According to r2SCAN+rVV10, BCl3/a-HfO2 (6.7 F nm⁻²) (intact molecule, surface coverage 0.84 nm^-2) (remark: one small patch, and a learned potential made the glass; the surface is metastable, as it has a lower form) has a shortest bond from adsorbate Cl to surface Hf of 2.62 Å, a shortest bond from adsorbate B to surface O of 1.45 Å and a largest change in boron-chlorine bond length on adsorption of 0.233 Å.

At the HSE06 on r2SCAN geometries level, an In atom (bonded to 6 O at 2.15 to 2.26 Å) in amorphous In-Ga-Zn oxide (In:Ga:Zn = 4:1:1) (defect-free, quenched sample 2) (remark: such values missed their lab check, which had only other elements; a learned potential made the glass) shows an indium-115 quadrupolar coupling C_Q of 210 MHz.

At the binary-encounter-Bethe (BEB) theory on Hartree-Fock orbitals with an ωB97M-V threshold level, gaseous IrF3(OH) (name: trifluoro(hydroxo)iridium) (remark: not checked against measurements; its ionization threshold is unsure; Hartree-Fock's electronic state may differ from DFT's) shows a maximum total EI cross section of 8.32 Å² and an electron energy at which the ionization cross section peaks of 114 eV.

According to DFT-LDA, a periodic (100) heterostructure of rutile-structured TiO2 and HfO2 (2 and 1 cation planes in turn, stress-free, space group Pnn2, the ideal rutile cell's axes) (remark: not checked against measurements; the rutile cell can't hold a distortion that may lower it) has a lattice constant a of 4.628 Å, a unit-cell edge length b of 4.625 Å, a c-axis length of 3.038 Å and a V/f.u. of 32.51 Å³.